DFT results

With r2SCAN+rVV10, we obtain for a RbNdS2(10-11)/Si(100) junction, fit 2 an ideal work of separation of 1.09 J/m2, a minimum atom–atom distance between film and substrate of 2.15 Å and an interface dipole potential step ΔV of -1.96 eV.
With r2SCAN+rVV10 with HSE06 band edges, we obtain for I41md TaAs(103) on Cc Cu2SiSe3(010) (remark: this method failed a lab check: a barrier's change between two metals on one substrate) an Ec − EF at the interface of 0.813 eV and an EF − Ev at the interface of 0.601 eV.
Calculations on a Sc5Si3(0001)/Ru(0001) junction with r2SCAN+rVV10 yield an ideal work of separation of 4.16 J/m2, a minimum atom–atom distance between film and substrate of 2.37 Å and a CPD of -0.902 eV.
Calculations on a monoclinic MoO2(010)/La2SiO5(010) junction with r2SCAN+rVV10 (remark: this method failed a lab check: work of separation) yield an ideal work of separation of 1.36 J/m2.
Calculations on a Pt(100)/CdCN2(01-12) junction with r2SCAN+rVV10 (remark: this method failed a lab check: work of separation) yield an ideal work of separation of 1.32 J/m2.
With r2SCAN+rVV10, we obtain for a TiAlN2(001) [rock salt (100)]/Mg2Ge(110) junction a minimum atom–atom distance between film and substrate of 2.49 Å and an interface dipole potential step ΔV of -2.11 eV.
With r2SCAN+rVV10 with HSE06 band edges, we obtain for the YN(100)/CaO(100) heterojunction a VBO (film relative to the substrate) of 2.61 eV and a CBO (film relative to the substrate) of -1.64 eV.
With r2SCAN+rVV10, we obtain for Fm-3m Fe3Si(110) on P21/m Bi2In4S9(001) a minimum atom–atom distance between film and substrate of 2.23 Å and an interface dipole potential step ΔV of 0.379 eV.
Calculations on an Ar(111)/PbSe(100) junction with r2SCAN+rVV10 yield an ideal work of separation of 0.163 J/m2, a minimum atom–atom distance between film and substrate of 3.94 Å and an interface dipole potential step ΔV of -0.141 eV.
Calculations on a Nb(110)/BeO(11-20) junction with r2SCAN+rVV10 yield a minimum atom–atom distance between film and substrate of 2.22 Å and an interface dipole potential step ΔV of 1.24 eV.
With r2SCAN+rVV10, we obtain for P63/mmc Pr(0001) on P63/mmc Zr(0001) an ideal work of separation of 2.51 J/m2, a minimum atom–atom distance between film and substrate of 3.14 Å and a CPD of -1.02 eV.
With r2SCAN+rVV10 with HSE06 band edges, we obtain for CaI2 on GaS (remark: this method failed a lab check: barrier for holes) a VBO (bottom layer relative to the top layer) of 0.264 eV.